Relaxed structures from a DFT study of an O vacancy holding one H in amorphous Sn-Zn oxide (Sn:Zn = 1:1)

They can include metastable forms and reference structures, such as a clean host or a free molecule. Learned potentials proposed many of the starting structures, and made any amorphous part.

A periodic cell (HO92Sn31Zn31, charge +1), relaxed in r2SCAN:
155
Lattice="12.501 0 0 0 12.501 0 0 0 12.501" pbc="T T T"
O 1.283 11.649 0.134
Zn 2.701 0.492 0.211
Zn 5.095 3.103 0.19
O 10.264 3.853 0.321
Zn 1.214 9.641 0.331
O 5.752 1.128 0.382
Zn 10.615 9.376 0.368
O 8.18 5.556 0.726
O 1.273 7.072 0.691
Zn 4.576 10.61 0.724
O 11.134 0.477 0.777
O 3.349 2.276 0.842
Sn 11.826 2.558 0.834
Zn 2.308 3.931 0.891
Sn 8.473 3.524 1.138
Sn 7.253 12.47 1.122
O 0.413 4.183 1.188
O 8.596 1.524 1.329
O 4.583 7.15 1.327
O 2.761 9.39 1.501
O 10.78 6.632 1.639
O 12.003 9.972 1.552
O 6.337 10.684 1.582
Zn 6.438 7.014 1.772
Sn 0.225 12.005 1.766
O 3.748 12.123 1.761
O 0.86 1.467 1.853
O 7.865 8.265 1.892
O 8.83 11.474 1.985
Sn 0.133 5.964 2.062
O 5.303 3.236 2.221
Sn 2.826 7.453 2.163
Sn 4.607 1.308 2.397
O 2.414 5.407 2.412
Sn 9.951 0.622 2.578
O 10.999 2.385 2.724
Zn 9.352 7.36 2.853
Zn 3.018 10.684 2.927
O 6.471 0.617 2.976
Sn 7.656 9.954 2.971
O 8.253 3.849 3.096
O 0.892 7.499 3.206
Zn 11.294 9.718 3.389
O 1.416 11.605 3.378
O 11.376 11.876 3.417
O 6.404 6.064 3.487
Zn 0.471 2.251 3.571
O 11.736 5.029 3.604
Sn 6.253 4.14 3.676
O 9.489 9.215 3.779
Zn 9.828 4.508 4.069
O 3.278 8.075 4.071
Zn 2.938 4.832 4.179
O 3.922 1.23 4.293
O 4.296 10.709 4.337
O 9.271 1.064 4.406
O 6.652 8.748 4.5
O 9.147 6.362 4.552
O 7.72 11.21 4.648
O 1.522 3.461 4.652
Sn 7.353 0.702 4.885
O 6.49 2.56 4.883
O 4.618 4.435 4.936
O 0.023 9.591 5.006
Zn 7.23 6.809 5.104
Sn 0.324 11.742 5.05
Sn 1.316 7.852 5.153
O 0.132 1.276 5.277
Sn 0.193 4.866 5.322
Sn 4.728 8.939 5.268
Zn 8.49 9.651 5.588
Zn 10.626 1.486 5.711
O 10.767 3.703 5.678
O 2.012 5.919 5.679
Sn 3.917 12.205 5.675
Zn 4.439 2.604 5.784
O 12.158 6.791 5.86
Zn 10.255 6.898 6.034
O 2.042 11.461 6.149
O 5.88 0.158 6.264
O 5.207 7.379 6.432
O 2.606 8.631 6.497
Zn 1.406 2.197 6.576
Zn 7.186 3.331 6.568
O 7.357 5.277 6.616
O 11.556 11.758 6.589
O 8.145 1.692 6.728
O 9.84 8.679 6.664
O 3.235 1.345 6.808
Zn 5.145 5.363 6.791
Zn 11.38 9.825 6.817
O 4.611 10.45 6.881
O 0.453 4.037 7.14
O 5.351 3.448 7.289
O 7.487 9.7 7.269
O 10.669 1.711 7.718
Sn 10.989 3.723 7.708
Sn 2.177 10.168 7.736
Sn 6.39 11.25 7.662
Zn 1.89 5.467 7.764
O 10.162 5.624 7.788
Zn 4.055 7.72 7.985
O 0.34 9.54 8.105
Zn 12.051 0.24 8.281
O 3.845 5.856 8.328
H 8.91 3.469 8.536
Sn 8.216 5.495 8.521
O 0.989 1.642 8.607
O 7.731 7.346 8.627
Sn 8.946 8.862 8.552
O 7.997 12.085 8.567
Sn 8.728 1.46 8.66
Zn 2.974 1.145 8.804
O 10.118 10.547 8.775
O 2.468 3.753 8.978
O 2.719 11.66 8.976
Zn 5.639 3.032 9.087
O 3.32 9.087 9.056
O 0.891 6.366 9.205
Zn 11.415 6.296 9.328
O 6.574 4.778 9.44
O 10.693 8.108 9.402
O 5.528 11.542 9.431
O 11.592 4 9.56
O 7.04 1.834 9.742
O 12.445 11.717 9.842
Sn 11.765 9.82 9.866
O 4.374 1.855 10.008
Sn 0.824 3.167 10.048
O 9.818 0.708 10.212
Sn 3.461 5.022 10.188
O 7.951 9.65 10.198
Sn 3.92 10.604 10.217
Sn 8.931 11.391 10.347
O 8.858 5.526 10.6
Sn 5.779 0.61 10.827
O 3.095 6.857 10.931
Sn 1.082 6.861 11.165
O 0.57 8.872 11.163
Zn 11.603 0.199 11.26
O 11.733 6.097 11.345
O 1.859 4.458 11.408
Sn 6.953 5.212 11.383
O 10.537 10.696 11.449
O 0.096 1.997 11.524
O 4.878 4.638 11.509
Zn 7.796 8.364 11.583
O 4.077 12.089 11.556
O 7.428 12.069 11.617
O 4.584 9.482 11.678
O 6.422 7.088 11.768
Zn 4.551 7.598 11.939
O 9.566 8.011 12.159
O 7.053 3.404 12.254
Sn 10 6.049 12.302

A periodic cell (HO92Sn31Zn31, charge +1), relaxed in HSE06:
155
Lattice="12.501 0 0 0 12.501 0 0 0 12.501" pbc="T T T"
Zn 2.742 0.489 0.198
Zn 5.112 3.106 0.188
O 1.295 11.688 0.165
O 5.773 1.134 0.332
O 10.275 3.843 0.305
Zn 1.198 9.703 0.324
Zn 10.604 9.436 0.367
O 8.218 5.556 0.636
O 1.206 7.029 0.706
Zn 4.627 10.672 0.678
O 11.127 0.484 0.782
Sn 11.813 2.56 0.825
O 3.376 2.263 0.88
Zn 2.291 3.912 0.917
Sn 7.276 0.01 1.083
Sn 8.489 3.555 1.118
O 0.39 4.176 1.224
O 8.597 1.555 1.332
O 4.558 7.195 1.416
O 2.672 9.362 1.528
O 11.994 10.021 1.549
O 6.375 10.736 1.515
O 10.72 6.598 1.668
O 3.78 12.13 1.747
O 0.84 1.495 1.847
Sn 0.214 12.047 1.772
O 7.793 8.282 1.903
O 8.826 11.51 1.977
Sn 0.064 5.939 2.077
Sn 2.738 7.435 2.141
O 5.326 3.235 2.233
Sn 4.62 1.314 2.394
O 2.416 5.396 2.413
Zn 6.137 7.429 2.445
Sn 9.95 0.635 2.569
O 10.991 2.378 2.714
Zn 9.241 7.351 2.878
Sn 7.632 10.003 2.944
Zn 2.972 10.708 2.87
O 6.474 0.616 2.953
O 8.242 3.912 3.062
O 0.84 7.445 3.213
Zn 11.303 9.737 3.382
O 1.405 11.669 3.378
O 11.373 11.894 3.421
Zn 0.433 2.265 3.573
O 11.7 5.034 3.648
Sn 6.255 4.129 3.692
O 6.432 6.041 3.741
O 9.472 9.252 3.754
Zn 9.777 4.567 4.122
O 3.218 7.999 4.054
O 6.313 8.796 4.099
Zn 2.921 4.827 4.186
O 3.944 1.214 4.28
O 4.16 10.705 4.345
O 9.253 1.048 4.388
O 9.101 6.413 4.639
O 7.712 11.204 4.629
O 1.489 3.473 4.655
Sn 7.342 0.694 4.857
O 6.517 2.553 4.876
O 4.596 4.388 4.949
O 0.075 9.58 4.971
Sn 1.325 7.825 5.134
Sn 0.338 11.755 5.051
Sn 4.628 8.933 5.22
O 0.115 1.275 5.286
Sn 0.179 4.867 5.344
Zn 7.197 6.699 5.414
Zn 8.739 9.831 5.572
Zn 10.599 1.551 5.684
O 10.732 3.701 5.706
O 2.001 5.908 5.708
Sn 3.896 12.196 5.66
Zn 4.429 2.566 5.775
O 12.175 6.793 5.877
Zn 10.271 6.917 6.077
O 5.874 0.125 6.222
O 2.039 11.451 6.176
O 5.316 7.394 6.36
O 2.65 8.63 6.435
Zn 1.391 2.199 6.584
Zn 7.147 3.228 6.624
O 11.607 11.703 6.592
O 8.153 1.617 6.721
O 7.363 5.14 6.705
O 9.949 8.736 6.65
O 3.216 1.311 6.788
Zn 5.091 5.264 6.821
Zn 11.547 9.763 6.809
O 4.631 10.433 6.847
O 0.43 4.026 7.138
O 7.57 9.749 7.159
O 5.313 3.369 7.317
Sn 6.406 11.229 7.614
O 10.679 1.691 7.711
Sn 10.988 3.696 7.733
Sn 2.255 10.122 7.72
Zn 1.896 5.495 7.785
O 10.184 5.588 7.812
Zn 4.293 7.712 8.005
O 7.835 7.34 8.249
O 0.43 9.512 8.152
Zn 12.07 0.228 8.263
O 3.896 5.883 8.366
Sn 8.248 5.494 8.545
Sn 8.987 8.879 8.501
Sn 8.736 1.425 8.648
O 1.026 1.642 8.629
H 8.962 3.405 8.556
O 7.986 12.06 8.561
Zn 2.987 1.084 8.788
O 10.127 10.559 8.774
O 2.444 3.832 8.969
O 3.442 9.056 9.009
O 2.743 11.593 8.989
Zn 5.647 3.039 9.136
O 0.908 6.383 9.249
Zn 11.423 6.294 9.333
O 10.713 8.128 9.383
O 5.558 11.495 9.399
O 6.643 4.745 9.454
O 11.629 3.986 9.561
O 7.053 1.801 9.724
O 12.443 11.722 9.84
Sn 11.769 9.841 9.853
O 4.381 1.805 9.986
Sn 0.845 3.154 10.056
O 9.794 0.678 10.198
Sn 3.426 5.045 10.222
O 7.979 9.592 10.154
Sn 3.969 10.565 10.204
Sn 8.918 11.359 10.321
O 8.863 5.628 10.558
Sn 5.798 0.585 10.79
O 3.061 6.831 11.038
Zn 11.566 0.224 11.235
Sn 1.055 6.921 11.183
O 0.553 8.902 11.173
O 1.895 4.343 11.432
Sn 6.963 5.238 11.389
O 11.725 6.121 11.352
O 10.527 10.705 11.421
O 0.068 2.002 11.518
O 4.888 4.611 11.461
O 6.385 7.112 11.459
O 4.123 12.06 11.532
Zn 7.789 8.351 11.628
O 7.436 12.047 11.59
O 4.482 9.456 11.714
Zn 4.602 7.568 12.012
O 9.563 8.044 12.2
O 7.061 3.434 12.255
Sn 9.998 6.09 12.296

A periodic cell (HO92Sn31Zn31, net moment 1 μB), relaxed in r2SCAN:
155
Lattice="12.501 0 0 0 12.501 0 0 0 12.501" pbc="T T T"
O 1.292 11.671 0.139
Zn 2.7 0.548 0.299
Zn 5.135 3.159 0.347
O 10.258 3.823 0.326
Zn 1.229 9.662 0.289
O 5.762 1.153 0.408
Zn 10.716 9.303 0.358
O 1.278 7.093 0.67
Zn 4.549 10.643 0.743
O 11.129 0.463 0.787
Sn 11.834 2.543 0.833
O 8.252 5.574 0.755
O 3.373 2.329 0.933
Zn 2.326 3.972 0.873
O 0.417 4.177 1.149
Sn 7.245 12.485 1.14
Sn 8.476 3.546 1.219
O 4.507 7.265 1.306
O 8.593 1.535 1.362
O 2.732 9.46 1.516
O 10.831 6.619 1.605
Zn 6.398 7.045 1.627
O 12.027 9.966 1.565
O 6.322 10.694 1.586
O 7.86 8.348 1.746
Sn 0.222 11.993 1.772
O 3.774 12.177 1.809
O 0.858 1.453 1.865
O 8.823 11.489 2
Sn 0.173 5.953 2.06
Sn 2.786 7.52 2.174
O 5.416 3.231 2.355
O 2.371 5.446 2.399
Sn 4.648 1.349 2.495
Sn 9.946 0.627 2.6
O 11.001 2.378 2.724
Zn 9.386 7.391 2.736
O 6.489 0.571 3.017
Sn 7.661 9.977 2.963
Zn 3.045 10.728 2.955
O 8.289 3.843 3.171
O 6.341 6.077 3.242
O 0.866 7.539 3.198
Zn 11.271 9.717 3.392
O 1.409 11.588 3.382
O 11.369 11.867 3.423
Zn 0.415 2.242 3.589
O 11.777 5.014 3.583
O 9.46 9.2 3.728
Sn 6.314 4.221 3.88
Zn 9.862 4.526 4.09
Zn 2.884 4.794 4.134
O 3.243 8.119 4.086
O 3.9 1.205 4.351
O 4.312 10.717 4.374
O 9.286 1.026 4.453
O 9.236 6.416 4.455
O 6.649 8.746 4.481
O 1.49 3.44 4.65
O 7.723 11.187 4.687
Zn 7.3 6.849 4.778
Sn 7.358 0.692 4.936
O 4.506 4.381 4.934
O 6.447 2.483 4.954
O 12.484 9.602 5.018
Sn 0.329 11.716 5.053
Sn 1.281 7.851 5.163
O 0.146 1.238 5.289
Sn 0.18 4.868 5.335
Sn 4.701 8.944 5.298
O 1.992 5.926 5.648
Zn 8.386 9.592 5.631
O 10.835 3.761 5.683
O 7.017 5.12 5.711
Sn 3.925 12.204 5.731
Zn 10.623 1.184 5.828
Zn 4.499 2.603 5.853
O 12.132 6.796 5.863
Zn 10.217 6.871 6.071
O 2.025 11.48 6.176
O 5.898 0.135 6.322
Zn 1.444 2.195 6.536
O 5.099 7.428 6.492
O 2.538 8.648 6.521
Zn 7.259 3.378 6.601
Zn 5.122 5.407 6.648
O 11.497 11.782 6.569
O 9.783 8.67 6.657
O 8.191 1.71 6.804
Zn 11.287 9.846 6.823
O 3.266 1.359 6.852
O 4.572 10.468 6.924
O 0.532 4.011 7.146
O 5.427 3.523 7.335
O 7.422 9.66 7.352
O 10.734 1.66 7.737
Sn 11.066 3.66 7.698
Sn 6.367 11.241 7.725
Zn 1.917 5.423 7.772
O 10.234 5.546 7.795
Sn 2.127 10.182 7.76
Zn 3.936 7.706 8.025
O 0.276 9.562 8.084
Zn 12.088 0.241 8.328
O 3.832 5.827 8.305
O 7.8 7.154 8.275
O 1.008 1.637 8.627
Sn 8.24 5.303 8.626
Sn 8.891 8.746 8.587
O 7.975 12.08 8.624
Zn 2.98 1.183 8.836
Sn 8.742 1.461 8.761
O 10.05 10.466 8.786
H 9.111 3.245 8.92
O 2.526 3.711 9.029
O 2.683 11.689 8.985
Zn 5.65 3.041 9.121
O 3.249 9.112 9.091
O 0.911 6.377 9.174
Zn 11.45 6.258 9.279
O 10.675 8.045 9.385
O 5.493 11.549 9.48
O 11.641 3.96 9.56
O 6.424 4.859 9.575
O 7.015 1.824 9.812
Sn 11.721 9.773 9.861
O 12.423 11.668 9.854
O 4.365 1.877 10.045
Sn 0.865 3.155 10.077
Sn 3.553 5.004 10.195
Sn 3.86 10.642 10.244
O 9.818 0.609 10.27
O 7.948 9.514 10.288
Sn 8.89 11.308 10.367
O 8.816 5.526 10.629
Sn 5.753 0.625 10.877
O 3.126 6.866 10.862
Sn 1.113 6.818 11.147
O 0.55 8.844 11.155
Zn 11.581 0.157 11.279
O 11.762 6.045 11.304
O 1.879 4.515 11.402
O 0.125 1.972 11.536
Sn 6.925 5.252 11.487
O 10.526 10.637 11.457
O 7.402 12.026 11.642
O 4.039 12.12 11.596
O 4.832 4.709 11.691
O 4.539 9.516 11.688
O 6.433 7.136 11.922
Zn 4.519 7.631 11.919
Zn 7.838 8.463 11.936
O 9.659 7.963 12.136
O 7.06 3.439 12.328
Sn 10.052 5.995 12.286

A periodic cell (HO92Sn31Zn31, net moment 1 μB), relaxed in HSE06:
155
Lattice="12.501 0 0 0 12.501 0 0 0 12.501" pbc="T T T"
O 1.306 11.686 0.178
Zn 2.741 0.524 0.293
Zn 5.134 3.149 0.347
O 10.253 3.826 0.34
Zn 1.211 9.685 0.323
O 5.777 1.144 0.376
Zn 10.681 9.351 0.356
O 8.256 5.565 0.747
O 1.258 7.088 0.685
Zn 4.582 10.639 0.72
O 11.125 0.475 0.798
Sn 11.819 2.553 0.846
Zn 2.3 3.937 0.893
O 3.383 2.308 0.957
Sn 7.254 12.489 1.123
Sn 8.478 3.549 1.223
O 0.399 4.178 1.177
O 4.492 7.254 1.31
O 8.588 1.539 1.365
O 2.73 9.439 1.524
O 10.834 6.611 1.619
Zn 6.385 7.053 1.641
O 12.009 10.005 1.561
O 6.347 10.701 1.572
O 7.842 8.333 1.808
Sn 0.217 12.028 1.78
O 3.811 12.166 1.801
O 0.829 1.478 1.88
O 8.82 11.502 1.996
Sn 0.172 5.953 2.074
Sn 2.78 7.511 2.18
O 5.421 3.208 2.359
O 2.361 5.452 2.41
Sn 4.658 1.338 2.497
Sn 9.939 0.631 2.598
O 10.975 2.38 2.721
Zn 9.383 7.403 2.745
Zn 3.038 10.736 2.937
O 6.495 0.567 2.995
Sn 7.661 9.983 2.956
O 8.284 3.853 3.162
O 6.322 6.045 3.233
O 0.874 7.536 3.206
Zn 11.275 9.758 3.397
O 1.406 11.604 3.375
O 11.377 11.896 3.425
Zn 0.375 2.26 3.607
O 11.786 5.032 3.6
O 9.464 9.229 3.725
Sn 6.308 4.204 3.878
Zn 9.853 4.547 4.098
O 3.248 8.098 4.09
Zn 2.872 4.793 4.151
O 3.919 1.17 4.341
O 4.283 10.694 4.381
O 9.278 0.998 4.45
O 9.229 6.435 4.466
O 6.632 8.748 4.48
O 1.467 3.45 4.666
O 7.707 11.185 4.66
Zn 7.281 6.832 4.755
Sn 7.352 0.679 4.912
O 6.451 2.461 4.935
O 4.504 4.355 4.926
O 0.007 9.617 5.012
Sn 0.354 11.721 5.052
Sn 1.293 7.848 5.156
O 0.149 1.229 5.294
Sn 4.703 8.932 5.285
Sn 0.176 4.886 5.351
Zn 8.401 9.597 5.607
O 10.839 3.826 5.703
O 7.014 5.094 5.69
O 1.983 5.931 5.656
Sn 3.932 12.186 5.724
Zn 10.61 1.105 5.846
Zn 4.517 2.581 5.854
O 12.145 6.816 5.86
Zn 10.229 6.881 6.069
O 2.038 11.471 6.181
O 5.904 0.11 6.299
Zn 1.446 2.203 6.524
O 5.084 7.416 6.476
O 2.525 8.649 6.515
Zn 7.257 3.358 6.589
Zn 5.131 5.386 6.642
O 9.806 8.688 6.65
O 11.518 11.78 6.558
O 3.27 1.338 6.833
O 8.188 1.687 6.797
Zn 11.333 9.837 6.814
O 4.592 10.457 6.908
O 0.529 4.019 7.149
O 5.436 3.514 7.337
O 7.448 9.679 7.329
O 10.734 1.674 7.727
Sn 11.074 3.663 7.699
Sn 6.376 11.236 7.705
Zn 1.908 5.416 7.804
O 10.255 5.549 7.822
Sn 2.141 10.169 7.756
Zn 3.954 7.69 8.023
O 0.293 9.591 8.11
Zn 12.096 0.254 8.333
O 7.841 7.176 8.286
O 3.825 5.823 8.356
O 1.019 1.639 8.645
Sn 8.276 5.336 8.649
Sn 8.917 8.775 8.555
O 7.967 12.084 8.611
Sn 8.732 1.464 8.745
Zn 2.984 1.164 8.821
O 10.057 10.488 8.777
H 9.11 3.235 8.907
O 2.692 11.661 8.985
Zn 5.665 3.05 9.131
O 2.502 3.724 9.051
O 3.276 9.111 9.075
O 0.911 6.385 9.217
Zn 11.448 6.281 9.294
O 10.681 8.083 9.392
O 5.509 11.537 9.459
O 11.651 3.948 9.554
O 6.489 4.846 9.569
O 7.025 1.813 9.811
Sn 11.714 9.805 9.865
O 12.404 11.688 9.873
O 4.381 1.848 10.02
Sn 0.856 3.144 10.088
O 9.796 0.613 10.247
Sn 3.489 5.009 10.231
O 7.956 9.525 10.237
Sn 3.891 10.632 10.221
Sn 8.88 11.318 10.341
O 8.825 5.551 10.647
Sn 5.765 0.615 10.858
O 3.079 6.85 10.92
Sn 1.075 6.867 11.17
O 0.526 8.871 11.173
Zn 11.541 0.195 11.274
O 11.744 6.068 11.319
O 1.871 4.451 11.428
O 10.495 10.645 11.436
O 0.089 1.99 11.546
Sn 6.934 5.237 11.479
O 4.844 4.672 11.631
O 7.408 12.019 11.628
O 4.066 12.1 11.572
O 4.533 9.507 11.67
Zn 7.834 8.411 11.817
O 6.425 7.109 11.907
Zn 4.51 7.626 11.928
O 9.633 7.969 12.185
O 7.061 3.452 12.346
Sn 10.046 6.008 12.312

A periodic cell (HO92Sn31Zn31, charge -1), relaxed in r2SCAN:
155
Lattice="12.501 0 0 0 12.501 0 0 0 12.501" pbc="T T T"
O 1.266 11.667 0.112
Zn 1.212 9.653 0.237
Zn 2.688 0.545 0.307
O 10.261 3.805 0.331
Zn 10.707 9.254 0.338
O 5.762 1.132 0.413
Zn 5.129 3.133 0.394
O 1.277 7.068 0.649
Zn 4.544 10.639 0.742
O 11.136 0.459 0.773
Sn 11.865 2.535 0.834
Zn 2.425 4.065 0.813
O 8.223 5.551 0.764
O 3.359 2.311 0.972
Sn 7.245 12.477 1.15
Sn 8.461 3.532 1.204
O 0.47 4.151 1.171
O 8.594 1.526 1.356
O 4.513 7.438 1.351
O 2.664 9.479 1.507
O 10.806 6.588 1.586
Zn 6.385 7.084 1.631
O 12.003 9.942 1.551
O 6.327 10.686 1.582
O 7.881 8.352 1.763
Sn 0.213 11.958 1.765
O 3.766 12.156 1.811
O 0.874 1.407 1.854
Sn 0.156 5.935 2.038
O 8.827 11.485 2.001
Sn 2.754 7.544 2.167
O 5.441 3.193 2.379
O 2.404 5.47 2.374
Sn 4.641 1.327 2.505
Sn 9.957 0.623 2.587
O 11.036 2.359 2.725
Zn 9.383 7.379 2.738
O 6.489 0.556 3.031
Sn 7.665 9.98 2.973
Zn 3.029 10.711 2.963
O 8.302 3.832 3.162
O 6.339 6.065 3.203
O 0.837 7.524 3.177
Zn 11.276 9.693 3.386
O 1.393 11.572 3.386
O 11.361 11.85 3.415
Zn 0.5 2.214 3.563
O 11.773 5.006 3.589
O 9.463 9.198 3.75
Sn 6.324 4.219 3.884
Zn 9.865 4.537 4.078
Zn 2.885 4.798 4.101
O 3.204 8.179 4.072
O 9.291 1.057 4.426
O 3.889 1.196 4.355
O 4.324 10.736 4.36
O 9.232 6.412 4.463
O 6.643 8.759 4.457
O 1.501 3.434 4.648
O 7.745 11.203 4.696
Zn 7.273 6.859 4.751
O 4.495 4.37 4.908
Sn 7.379 0.716 4.953
O 6.458 2.494 4.975
O 12.486 9.574 5
Sn 1.272 7.848 5.149
Sn 0.311 11.712 5.059
O 0.157 1.24 5.273
Sn 0.195 4.863 5.336
Sn 4.701 8.964 5.279
O 1.986 5.934 5.569
Zn 8.436 9.613 5.63
Zn 10.648 1.52 5.704
O 10.829 3.705 5.701
O 6.976 5.143 5.668
Sn 3.934 12.202 5.742
Zn 4.504 2.599 5.836
O 12.125 6.78 5.867
Zn 10.212 6.838 6.095
O 2.036 11.47 6.161
O 5.912 0.15 6.331
O 5.096 7.446 6.455
O 2.524 8.653 6.519
Zn 1.445 2.181 6.55
Zn 5.066 5.413 6.614
O 11.587 11.704 6.619
Zn 7.259 3.439 6.673
O 9.79 8.643 6.673
O 8.219 1.748 6.802
Zn 11.312 9.797 6.829
O 3.271 1.353 6.853
O 4.598 10.476 6.91
O 0.541 4.014 7.15
O 5.386 3.532 7.32
O 7.447 9.671 7.336
O 10.805 1.644 7.668
Sn 6.39 11.248 7.72
Sn 11.067 3.657 7.766
Zn 1.901 5.37 7.846
O 10.237 5.535 7.81
Sn 2.106 10.188 7.76
Zn 3.879 7.712 7.973
O 0.289 9.493 8.102
O 3.764 5.845 8.211
Zn 12.109 0.237 8.3
O 7.77 7.167 8.367
O 1.043 1.659 8.642
Sn 8.148 5.268 8.55
Sn 8.884 8.744 8.596
O 7.993 12.094 8.625
Sn 8.795 1.469 8.743
Zn 3.002 1.191 8.84
O 10.056 10.456 8.79
H 9.368 3.139 9.025
O 2.693 11.7 8.969
Zn 5.664 2.997 9.074
O 2.633 3.714 9.107
O 3.264 9.135 9.069
O 0.879 6.393 9.161
Zn 11.432 6.273 9.28
O 10.655 8.044 9.402
O 5.514 11.552 9.477
O 11.72 3.968 9.594
O 7.052 1.846 9.796
O 5.866 4.913 9.773
O 12.445 11.647 9.831
Sn 11.731 9.752 9.862
O 4.396 1.851 10.046
Sn 0.944 3.175 10.108
Sn 3.77 5.032 10.192
Sn 3.869 10.656 10.232
O 9.869 0.596 10.254
O 7.94 9.545 10.287
Sn 8.921 11.316 10.364
O 8.652 5.466 10.626
O 3.167 6.875 10.8
Sn 5.785 0.627 10.876
Sn 1.142 6.731 11.133
O 0.55 8.795 11.142
Zn 11.643 0.149 11.266
O 11.726 6.048 11.307
O 1.881 4.597 11.391
O 0.183 1.969 11.546
O 10.546 10.614 11.457
Sn 6.803 5.249 11.551
O 7.432 12.046 11.643
O 4.042 12.128 11.591
O 4.531 9.529 11.682
Zn 4.478 7.646 11.943
Zn 7.814 8.46 11.895
O 4.667 4.8 12.045
O 6.402 7.16 11.96
O 9.62 7.934 12.118
O 7.039 3.41 12.308
Sn 9.998 5.963 12.253

A periodic cell (HO92Sn31Zn31, charge -1), relaxed in HSE06:
155
Lattice="12.501 0 0 0 12.501 0 0 0 12.501" pbc="T T T"
O 1.279 11.682 0.143
Zn 2.731 0.516 0.303
O 10.253 3.813 0.34
Zn 10.656 9.281 0.332
Zn 1.182 9.665 0.257
O 5.774 1.114 0.393
Zn 5.129 3.115 0.414
O 1.264 7.072 0.649
Zn 4.584 10.627 0.713
O 11.128 0.48 0.783
Sn 11.855 2.557 0.848
Zn 2.411 4.056 0.818
O 8.221 5.539 0.762
O 3.36 2.289 0.993
Sn 7.258 12.477 1.138
Sn 8.467 3.535 1.214
O 0.457 4.164 1.186
O 8.587 1.532 1.371
O 4.51 7.433 1.359
O 2.674 9.463 1.487
O 11.976 9.982 1.534
O 10.813 6.605 1.582
Zn 6.388 7.09 1.642
O 6.357 10.689 1.577
Sn 0.208 11.995 1.763
O 3.805 12.141 1.805
O 0.832 1.436 1.881
O 7.877 8.324 1.855
Sn 0.16 5.954 2.035
O 8.832 11.502 2.006
Sn 2.755 7.546 2.167
O 5.442 3.163 2.397
O 2.401 5.488 2.368
Sn 4.65 1.308 2.512
Sn 9.953 0.636 2.594
O 10.995 2.381 2.716
Zn 9.396 7.387 2.765
Zn 3.037 10.704 2.94
O 6.498 0.552 3.016
Sn 7.677 9.984 2.968
O 8.302 3.841 3.16
O 6.318 6.031 3.197
O 0.847 7.55 3.163
Zn 11.283 9.742 3.381
O 1.397 11.565 3.359
O 11.379 11.888 3.412
Zn 0.411 2.244 3.593
O 11.797 5.045 3.583
O 9.48 9.232 3.754
Sn 6.322 4.2 3.887
Zn 9.877 4.539 4.09
Zn 2.885 4.788 4.092
O 3.21 8.199 4.062
O 3.917 1.162 4.356
O 4.307 10.723 4.369
O 9.3 1.01 4.451
O 9.232 6.421 4.48
O 6.64 8.761 4.465
O 1.482 3.44 4.65
Zn 7.264 6.835 4.727
O 7.729 11.199 4.673
Sn 7.375 0.701 4.932
O 4.495 4.337 4.901
O 6.48 2.474 4.967
O 0.004 9.609 5.001
Sn 0.362 11.707 5.042
Sn 1.284 7.859 5.126
O 0.179 1.215 5.279
Sn 0.21 4.9 5.331
Sn 4.715 8.96 5.263
O 1.987 5.958 5.502
Zn 8.43 9.598 5.601
O 10.885 3.849 5.709
O 6.971 5.119 5.659
Sn 3.947 12.184 5.742
Zn 10.636 1.104 5.841
Zn 4.534 2.574 5.838
O 12.153 6.816 5.867
Zn 10.239 6.84 6.095
O 2.046 11.461 6.172
O 5.924 0.128 6.314
O 5.081 7.439 6.431
Zn 1.475 2.207 6.495
O 2.503 8.647 6.516
O 11.531 11.771 6.546
Zn 5.067 5.385 6.612
Zn 7.272 3.422 6.67
O 9.809 8.659 6.655
O 3.278 1.331 6.842
O 8.226 1.723 6.821
Zn 11.316 9.84 6.82
O 4.614 10.473 6.899
O 0.589 4.03 7.139
O 5.405 3.511 7.324
O 7.468 9.694 7.314
O 10.813 1.673 7.695
Sn 11.111 3.668 7.713
Sn 6.404 11.25 7.71
O 10.241 5.53 7.838
Sn 2.127 10.172 7.756
Zn 1.889 5.348 7.917
Zn 3.877 7.692 7.949
O 0.285 9.585 8.101
O 3.751 5.832 8.229
Zn 12.127 0.281 8.352
O 7.815 7.184 8.392
Sn 8.914 8.771 8.549
Sn 8.18 5.285 8.559
O 7.986 12.111 8.624
O 1.058 1.676 8.671
Zn 2.993 1.164 8.833
Sn 8.768 1.499 8.769
O 10.07 10.482 8.766
O 2.696 11.664 8.978
Zn 5.637 2.991 9.09
H 9.35 3.131 9.077
O 3.284 9.126 9.052
O 2.636 3.717 9.169
O 0.862 6.412 9.188
Zn 11.413 6.292 9.294
O 10.66 8.085 9.397
O 11.73 3.96 9.55
O 5.524 11.541 9.458
O 7.034 1.839 9.816
O 5.825 4.895 9.804
Sn 11.728 9.779 9.866
O 12.42 11.673 9.866
O 4.393 1.803 10.039
Sn 0.93 3.185 10.124
Sn 3.755 5.041 10.225
O 7.938 9.564 10.203
Sn 3.901 10.633 10.21
O 9.843 0.599 10.252
Sn 8.912 11.324 10.335
O 8.631 5.473 10.64
O 3.14 6.865 10.826
Sn 5.788 0.607 10.87
Sn 1.115 6.734 11.148
O 0.529 8.806 11.143
Zn 11.592 0.192 11.277
O 11.692 6.061 11.311
O 1.838 4.609 11.404
O 10.506 10.607 11.43
O 0.148 2.004 11.557
Sn 6.793 5.221 11.552
O 4.57 9.513 11.649
O 7.436 12.032 11.633
O 4.069 12.087 11.58
Zn 7.795 8.378 11.693
O 6.391 7.124 11.948
Zn 4.468 7.639 11.955
O 4.644 4.775 12.06
O 9.57 7.932 12.143
O 7.038 3.412 12.336
Sn 9.98 5.973 12.276
